Calculated properties

DFT (r2SCAN) run on YNp2CN2 (P4/nmm) (remark: the magnetic order is undecided) finished: magnetic moment = 0.0 Bohr magnetons per atom
r2SCAN+U run on CsCoO₂ (P2₁) finished: mass per unit volume = 5.15 g/cm³, formation energy ΔEcp relative to the most competing phases = 22 meV per atom
a learned potential, which relaxed it where DFT didn't run on La₄Au₉Ge (Amm2) finished: volume of the structure optimised with an ML potential alone = 22.53 Å^3/atom, energy of formation from structural optimisation using only a machine-learning force field = -0.662 eV per atom, ΔE_hull from MLFF-only structural relaxation = 80 meV per atom
r2SCAN+D4 run on AlNbCl₈ (Cmcm) finished: mass per unit volume = 2.43 g/cm³, formation energy ΔEcp relative to the most competing phases = 15 meV per atom
r2SCAN+U+rVV10 run on CdMnCl₄ (Fdd2) finished: magnetic moment = 0.0 Bohr magnetons per atom
DFT (PBE) run on MgTi10H8 (Immm) finished: mass per unit volume = 4.18 g/cm³, formation energy ΔEcp relative to the most competing phases = 63 meV per atom, crystal binding energy relative to isolated atoms = 4.06 eV per atom, total density of states (TDOS) at EF = 0.89 per eV per atom
DFT (r2SCAN) run on FeCo2Pd (Fm-3m) finished: maximum local magnetic moment = 3.06 μ_B, saturation magnetisation μ_0M_s = 1.65 T, magnitude of the spin polarisation P at the Fermi energy = 68 %, energy of the lowest non-ferromagnetic order relative to the ferromagnetic state = 198 meV per magnetic atom
DFT (r2SCAN) run on BaSrTiGeO6 (R3m) finished: mass per unit volume = 6.16 g/cm³, formation energy ΔEcp relative to the most competing phases = 55 meV per atom, crystal binding energy relative to isolated atoms = 5.86 eV per atom
DFT (r2SCAN) run on YCu₂As₂ (P3̄m1) finished: magnetic moment = 0.0 Bohr magnetons per atom
G0W0 from r2SCAN, before the exciton run on K₂(ClO₂)(ClO₄) (P2₁/m) finished: theoretical QP gap Eg (G₀W₀, no e–h interaction) = 7.33 eV
r2SCAN+rVV10 run on TiNb2Br6 (P1) finished: magnetic moment = 0.0 Bohr magnetons per atom
r2SCAN with independent particles and HSE06's gap, where absorption reaches 1 per μm run on CaLu₂O₄ (Fd3̄m), gap: HSE06, wavelength: 589, thickness: 500 (remark: by direct transitions alone, 0.10 eV above the indirect gap) finished: photon energy at which the absorption coefficient reaches 1 μm⁻¹ = 5.54 eV
DFT (r2SCAN) run on ZrMoP (202̄1) surface (P6̄2m) finished: surface energy per unit area = 2.4 J m-2
DFT (PBE) run on ReGa₂Ge (P4₂nm), spin-restricted finished: mass per unit volume = 8.84 g/cm³, crystal binding energy relative to isolated atoms = 4.29 eV per atom, total density of states (TDOS) at EF = 0.01 per eV per atom
DFT (PBE) run on GdY₃O₆ (P1̄) finished: mass per unit volume = 5.61 g/cm³, formation energy ΔEcp relative to the most competing phases = 24 meV per atom, crystal binding energy relative to isolated atoms = 7.02 eV per atom
r2SCAN+rVV10 run on KCuHfSe3 (P21/m) finished: magnetic moment = 0.0 Bohr magnetons per atom